1. cubic HoTl (100) grown on hexagonal Zr (10-10): r²SCAN+rVV10 work of separation 2.82 J/m², shortest distance across 2.93 Å, contact potential -0.389 eV
2. Ca3Cr gate electrode on a-HfO2: r2SCAN (remark: a learned potential made the glass) work function of the parted electrode 2.91 eV
3. cubic LaRu2 (100) grown on tetragonal BaMoO4 (001): r²SCAN+rVV10 shortest distance across 1.98 Å, interface dipole -0.0423 eV
4. Fm-3m HoAs(100) on I4/mmm Ba2ZnN2(001): r²SCAN+rVV10 shortest distance across 2.32 Å, interface dipole 3.34 eV